DFT results

| crystal | space group | system | theory | remark | result |
|---|---|---|---|---|---|
| InAu3O2 | Cmme | - | r2SCAN+D4 | - | volume 18.7 Å³ per atom |
| NbWO4 | Cmmm | -1.6% biaxial strain in the (100) plane | LDA | - | distance from tungsten to the furthest atom in its first coordination sphere 2.001 Å; strain perpendicular to the (100) plane 0.512 % |
| Al2AsBi | P3m1, #156 | lattice fixed to that of Al2AsSb | r2SCAN | - | bulk modulus B 68 GPa |
| Ag5NI2 | R-3m, #166 | - | PET-OMat-S (machine-learned potential) | - | lowest zone-centre optic mode frequency (negative when imaginary) -151.6 cm-1 |
| AlTlPAs | P3m1, #156 | lattice fixed to that of InAlPAs | PBE | - | lowest zone-centre optic mode frequency (negative when imaginary) 42.75 cm-1 |
| GeSiN2O | P1 | P1 order with 62% unlike pairs | PBE | - | volume 13.2 Å³ per atom |
| GeSiO4 | P321, #150 | - | PBE | - | volume 17.3 Å³ per atom |
| In4Cu | I4/mmm, #139 | - | r2SCAN | - | lattice parameter a 3.130 Å; cell length c 23.03 Å; ρ_calc 7.699 g/cc; mean distance to the closest neighbouring atom 2.945 Å |
| Sn3Pb4Ge | P-43m, #215 | - | MACE-MPA-0 (machine-learned potential) | - | polycrystalline longitudinal sound velocity 2.367 km s⁻¹; polycrystalline transverse sound velocity 1.073 km s⁻¹; θ_D^el 107.8 K |
| GeSi2 | Imma, #74 | at a pressure of 1.5 GPa | PBEsol | doubtful | electron effective mass m* 0.33 m0 |
| Bi2S3 | - | sheet, on the lattice of Bi2Se3 | r2SCAN | - | ionization potential 6.75 eV |
| PbGe | P-3m1, #164 | - | WC | - | average DOS within approximately ±0.2 eV of the Fermi level 0.552 states/eV per atom; ⟨v_F⟩ 7.283 10⁵ m/s |
| Al3Ir2Mn3 | P-6m2, #187 | uniaxially strained by -1% along [0001] | PBE | - | lattice parameter a 4.255 Å; cell length c 7.725 Å; ρ_calc 8.642 g/cc; mean distance to the closest neighbouring atom 2.490 Å; min. Al–1NN distance 2.456 Å; distance from aluminum to the furthest atom in its first coordination sphere 2.801 Å |
| Gd2RhGa8 | P4/mmm | - | PBE+U | - | E_form -0.54 eV per atom |
| InGaNAs | P3m1 | - | PBE+D3(BJ) | - | E_form -0.01 eV per atom |
| In2TeS | Ima2, #46 | - | PBE | - | lattice parameter a 6.903 Å; cell parameter along the b axis 8.468 Å; cell length c 8.352 Å; ρ_calc 5.296 g/cc; mean distance to the closest neighbouring atom 2.835 Å |